Computed values

transition-state theory on optB88-vdW//r2SCAN+rVV10 predicts that the reaction C-H* + RuO4 → C-(RuO4·H)* at a full inhibitor layer of 1,3-dimethylimidazol-2-ylidene (bound by IMe + H* → C5H9N2*; 0.7 per nm²) on methylated a-SiO2 (SiOCH model) with 2.8 Si-CH3 and 1.4 OH per nm² (1.45 nm² cell, gas at 10 Pa) (remark: not checked against measurements; an unconfirmed saddle; one patch of a glass that a learned potential made; the slab may have a lower form; with estimated vibrations) has a log10 of the surface reaction rate constant relative to the adsorbed state, k in s⁻¹, T = 250 °C of 1.0.

transition-state theory on rev-vdW-DF2//r2SCAN+rVV10 predicts that the reaction Ru(chd)(CO)3 → Ru(CO)3* + chd* (with further changes of bonds; Ru(chd)(CO)3 = tricarbonyl(1,3-cyclohexadiene)ruthenium) on clean C54-TiSi2(001) surface (1.57 nm² cell, gas at 10 Pa) (remark: this method missed its lab check on sticking probabilities; a lower path may exist; includes a rearrangement of the surface; other bonds change too; the adsorbed molecule has a nearly broken bond; the slab has a lower form) has a log10 of the surface reaction rate constant relative to the adsorbed state, k in s⁻¹, T = 250 °C of 6.8.

transition-state theory on rev-vdW-DF2//r2SCAN+rVV10 gives the reaction [C2H5O]* + Hf(NMe2)4 → NMe2* + [C2H5O]Hf(NMe2)3 (Hf(NMe2)4 = tetrakis(dimethylamido)hafnium) at a full inhibitor layer of ethanol (bound by EtOH → C2H5O* + ½ H2; 6.7 per nm²) on bare W(110) surface (1.48 nm² cell, gas at 10 Pa) (remark: not checked against measurements; an inhibitor lifts off the surface, over an unknown barrier; an unconfirmed saddle; with estimated vibrations) a log10 of the surface reaction rate constant relative to the adsorbed state, k in s⁻¹, T = 250 °C of -15.3.

transition-state theory on optB88-vdW//r2SCAN+rVV10 gives the reaction [C6H4N3]* + Hf(NMe2)4 → NMe2* + [C6H4N3]Hf(NMe2)3* (Hf(NMe2)4 = tetrakis(dimethylamido)hafnium) at a full inhibitor layer of benzotriazole (bound by benzotriazole → C6H4N3* + ½ H2; 4.7 per nm²) on bare Cu(111) surface (1.48 nm² cell, gas at 10 Pa) (remark: not checked against measurements; a structure isn't fully relaxed; from a constrained structure, not a true saddle; with estimated vibrations) a log10 of the surface reaction rate constant relative to the adsorbed state, k in s⁻¹, T = 250 °C of -41.5.

transition-state theory on rev-vdW-DF2//r2SCAN+rVV10 gives the reaction [C8H10N]* + Hf(NMe2)4 → NMe2* + [C8H10N]Hf(NMe2)3* (Hf(NMe2)4 = tetrakis(dimethylamido)hafnium) at a full inhibitor layer of N,N-dimethylaniline (bound by PhNMe2 → C8H10N* + ½ H2; 1.9 per nm²) on bare Ru(0001) (1.57 nm² cell, gas at 10 Pa) (remark: not checked against measurements; a structure isn't fully relaxed; from a constrained structure, not a true saddle; with estimated vibrations) a log10 of the surface reaction rate constant relative to the adsorbed state, k in s⁻¹, T = 250 °C of -30.8.

transition-state theory on ωB97M-V//r2SCAN+rVV10 gives the reaction HexSH → C6H13S* + H* (by S-H scission, opening one of the surface's Si-N bonds; HexSH = hexanethiol) on non-crystalline Si3N4 with 4.3 surface NH2 and 4.3 surface NH per square nanometer (1.16 nm² cell, gas at 10 Pa) (remark: r2SCAN+rVV10 missed its lab check on sticking probabilities; its edge-sharing tetrahedra may be unusually reactive; one patch of a glass that a learned potential made; the slab has a lower form; with estimated vibrations) a log10 of the surface reaction rate constant relative to the adsorbed state, k in s⁻¹, T = 250 °C of 2.4.

transition-state theory on HSE06-D3(BJ)//r2SCAN+rVV10 predicts that the reaction [C4H7O2]* + HfCp(NMe2)3 → NMe2* + [C4H7O2]Hf(C5H5)(NMe2)2* (HfCp(NMe2)3 = (cyclopentadienyl)tris(dimethylamido)hafnium) at a full inhibitor layer of butanoic acid (bound by nPrCOOH + OH* → C4H7O2* + H2O; 5.0 per nm²), less one molecule per cell, on a-HfO2 (6.7 OH/nm²) (1.19 nm² cell, gas at 10 Pa) (remark: not checked against measurements; from a constrained structure, not a true saddle; one patch of a glass that a learned potential made; with estimated vibrations) has a log10 of the surface reaction rate constant relative to the adsorbed state, k in s⁻¹, T = 250 °C of -30.5.

transition-state theory on rev-vdW-DF2//r2SCAN+rVV10 gives the reaction O-H* + MoO2Cl2 → O-MoO2Cl* + HCl at a full inhibitor layer of butanethiol (bound by BuSH + OH* → C4H9S* + H2O; 4.1 per nm²), less one molecule per cell, on amorphous WO3 with 4.1 OH per nm² (a model of tungsten's native oxide) (1.46 nm² cell, gas at 10 Pa) (remark: not checked against measurements; one patch of a glass that a learned potential made; with estimated vibrations) a log10 of the surface reaction rate constant relative to the adsorbed state, k in s⁻¹, T = 400 °C of 4.4.

transition-state theory on HSE06-D3(BJ)//r2SCAN+rVV10 predicts that the reaction O-H* + Hf(MeCp)2Me(OMe) → O-Hf(MeCp)2(OMe)* + CH4 (Hf(MeCp)2Me(OMe) = methoxo(methyl)bis(methylcyclopentadienyl)hafnium) on monoclinic ZrO2(-111), hydroxylated (4.5 bridging OH per nm²) (1.33 nm² cell, gas at 10 Pa) (remark: r2SCAN+rVV10 missed its lab check on sticking probabilities; includes a rearrangement of the surface; other bonds change too; with estimated vibrations) has a log10 of the surface reaction rate constant relative to the adsorbed state, k in s⁻¹, T = 250 °C of 7.9.

transition-state theory on ωB97M-V//r2SCAN+rVV10 gives the reaction O-H* + MoOCl4 → O-MoCl4(OH)* on OH-terminated a-MoO3 (4.1 OH/nm²) as a model for molybdenum native oxide (1.46 nm² cell, gas at 10 Pa) (remark: r2SCAN+rVV10 missed its lab check on sticking probabilities; an upper limit; from a constrained structure, not a true saddle; one patch of a glass that a learned potential made; with estimated vibrations) a log10 of the surface reaction rate constant relative to the adsorbed state, k in s⁻¹, T = 250 °C of -3.1.

transition-state theory on optB88-vdW//r2SCAN+rVV10 predicts that the reaction SiH3Me → SiH2Me* + H* (opening one of the surface's Si-Si bonds; SiH3Me = methylsilane) on Si(100) (2×1) reconstructed surface with every dimer atom capped by one Cl (1.18 nm² cell, gas at 10 Pa) (remark: r2SCAN+rVV10 missed its lab check on sticking probabilities; a higher saddle may lie on the way; with estimated vibrations) has a log10 of the surface reaction rate constant relative to the adsorbed state, k in s⁻¹, T = 250 °C of -9.6.

transition-state theory on rev-vdW-DF2//r2SCAN+rVV10 predicts that the reaction O-[C3H9Si]* + AlMe3 → O-AlMe2* + [C3H9Si]Me (AlMe3 = trimethylaluminium) at a full inhibitor layer of (dimethylamino)trimethylsilane (bound by SiMe3(NMe2) + H* → SiC3H9* + C2H7N; 2.7 per nm²), less one molecule per cell, on a-Al2O3 (7.2 OH/nm²) (1.11 nm² cell, gas at 10 Pa) (remark: not checked against measurements; from a constrained structure, not a true saddle; one patch of a glass that a learned potential made; the slab has a lower form; with estimated vibrations) has a log10 of the surface reaction rate constant relative to the adsorbed state, k in s⁻¹, T = 250 °C of -6.7.

transition-state theory on HSE06-D3(BJ)//r2SCAN+rVV10 gives the reaction [C5H7O2]* + Ru(tmm)(CO)3 → [C5H7O2]Ru(tmm)(CO)2* + CO (Ru(tmm)(CO)3 = tricarbonyl(trimethylenemethane)ruthenium) at a full inhibitor layer of acetylacetone (enol) (bound by Hacac + OH* → C5H7O2* + H2O; 2.8 per nm²), less one molecule per cell, on Cu2O(100) with 5.6 bridging OH/nm² (model of native copper oxide) (1.43 nm² cell, gas at 10 Pa) (remark: not checked against measurements; an unconfirmed saddle; with estimated vibrations) a log10 of the surface reaction rate constant relative to the adsorbed state, k in s⁻¹, T = 250 °C of -10.3.

transition-state theory on rev-vdW-DF2//r2SCAN+rVV10 gives the reaction O-H* + Hf(MeCp)2Me2 → O-Hf(MeCp)Me2* + MeCpH (Hf(MeCp)2Me2 = dimethylbis(methylcyclopentadienyl)hafnium) on amorphous TiO2 with 4.1 OH per nm² (1.46 nm² cell, gas at 10 Pa) (remark: this method missed its lab check on sticking probabilities; an upper limit; one patch of a glass that a learned potential made; with estimated vibrations) a log10 of the surface reaction rate constant relative to the adsorbed state, k in s⁻¹, T = 250 °C of 2.4.

transition-state theory on rev-vdW-DF2//r2SCAN+rVV10 gives the reaction N-H* + RuCpEt(CO)2 → N-Ru(C5H5)(CO)2* + C2H6 (RuCpEt(CO)2 = dicarbonyl(cyclopentadienyl)(ethyl)ruthenium) on AlN(0001) with 0.75 ML NH2 + 0.25 ML NH3 on the surface Al atoms (1.00 nm² cell, gas at 10 Pa) (remark: this method missed its lab check on sticking probabilities; a lower path may exist; the polar slab has an unscreened field; with estimated vibrations) a log10 of the surface reaction rate constant relative to the adsorbed state, k in s⁻¹, T = 250 °C of -12.2.

transition-state theory on optB88-vdW//r2SCAN+rVV10 gives the reaction IMe → C5H7N2* + H* (by C-H scission, with the H going to the surface's N; IMe = 1,3-dimethylimidazol-2-ylidene) on clean (100)-oriented TiN surface (1.16 nm² cell, gas at 10 Pa) (remark: r2SCAN+rVV10 missed its lab check on sticking probabilities; with estimated vibrations) a log10 of the surface reaction rate constant relative to the adsorbed state, k in s⁻¹, T = 250 °C of 2.9.

transition-state theory on rev-vdW-DF2//r2SCAN+rVV10 gives the reaction HfCl4 → HfCl3* + Cl* at a full inhibitor layer of acetic acid (bound by AcOH → C2H3O2* + ½ H2; 6.8 per nm²) on bare Co(0001) surface (1.47 nm² cell, gas at 10 Pa) (remark: not checked against measurements; from a constrained structure, not a true saddle; the inhibitors move aside, over an unknown barrier; the top may be a constrained point on the way into the layer; with estimated vibrations) a log10 of the surface reaction rate constant relative to the adsorbed state, k in s⁻¹, T = 250 °C of 11.6.

transition-state theory on HSE06-D3(BJ)//r2SCAN+rVV10 predicts that the reaction Hf(OiPr)4 → Hf(OiPr)3* + OiPr* (Hf(OiPr)4 = tetraisopropoxohafnium) on a-Ta2O5 (4.7 OH/nm²) (1.27 nm² cell, gas at 10 Pa) (remark: r2SCAN+rVV10 missed its lab check on sticking probabilities; crowded by its periodic images; one patch of a glass that a learned potential made; the adsorbed molecule has a nearly broken bond; the saddle may be that of another motion; the slab has a lower form; with estimated vibrations) has a log10 of the surface reaction rate constant relative to the adsorbed state, k in s⁻¹, T = 250 °C of 7.5.